r²SCAN+rVV10 gives La3HgO (lanthanum mercury oxide) [Imma] a bulk modulus of 72 GPa.
DD-r²SCANH with spin-orbit coupling predicts that BiTiNbO6 (bismuth titanium niobium oxide) [Pna2_1] has a calculated band gap of 3.78 eV.